First-principles data

Task: estimate the rev-vdW-DF2 result for the reaction Ru(cod)(CO)3* + O* → Ru(CO)3* + cyclo[CH(O)CH2CH2CHCHCH2CH2CH]* on Ru(0001) (cod: 1,5-cyclooctadiene) (remark: this method missed its lab check; a ligand is bound by another atom than usual; the barrier may be too low, as DFT didn't follow the whole path; a much lower path may exist; only an estimate, as no saddle converged).
Answer: ΔE‡ from the separately adsorbed reactants 3.82 eV

Task: estimate the r2SCAN+rVV10//rev-vdW-DF2 result for the reaction MoF5* + B* → MoF4* + BF* on Mo(110) precovered with 23.2 B per nm² (1.12 nm² cell) (remark: the same calculation in rev-vdW-DF2 missed its lab check on clean surfaces' barriers; a ligand has nearly left the adsorbed molecule; the barrier may be too high, as the path starts above the reactants' lowest state; only an estimate, as no saddle converged).
Answer: ΔE‡ from the separately adsorbed reactants 1.72 eV